At the r²SCAN+rVV10 level, BaPt4Bi12 (Im-3, #204) shows a field gradient Vzz (Ba) of 0.00 ×10²¹ V/m², a field gradient Vzz (Bi) of 10.2 ×10²¹ V/m², a field gradient's asymmetry (Bi) of 0.55, a quadrupole coupling size (Bi) of 105 MHz and a highest NQR line (Bi) of 17.0 MHz.
At the DFT (r2SCAN) level, Sr2NiPdGa4 (Amm2) shows a quadrupole coupling size (Pd) of 129 MHz and a highest NQR line (Pd) of 38.6 MHz.